Formula	Space group	Method	Theoretical VBM–CBM gap [eV]
Ga7P5Sb2	R3m	OFR2	0.0